First-principles data

Q: What does r²SCAN on r²SCAN+rVV10 geometries give for a surface O atom (bonded to 2 H and Hf; donating an H bond to Cl, donating an H bond to O; 1.2 Å below the adsorbate-free surface's top heavy atom) beside intact adsorbed AlCl3 on amorphous HfO$_{2}$ surface with OH at an areal density of 6.7 nm⁻² (coverage 0.84 per nm²) (remark: one small patch, and a learned potential made the glass; a bond of the surface opens)?
A: The Bader charge of O (ground state) is -1.38 e and the Bader charge of O (with the core hole, counting its charge) is -1.05 e.

Task: estimate the r²SCAN on r²SCAN+rVV10 geometries result for an O atom (in Cl2HfO; bonded to Hf; accepting an H bond from O) of the adsorbed product of the step O-HfCl3* + O → O-HfOCl2* + Cl (earlier: HfCl4 binds at O-H and loses Cl as HCl) on α-cristobalite SiO$_{2}$(101) surface with 4.9 single silanol groups per nm² (coverage 0.61 per nm²) (remark: the product may have lower forms; less sure, as electrons probably drifted into a level that the hole pulls down).
Answer: Bader charge of O (with the core hole, counting its charge) -0.66 e, local spin moment of O (with the core hole) 0.11 μB and adsorbate's gain of Bader electrons with the core hole (which overstates the charge transfer) 0.28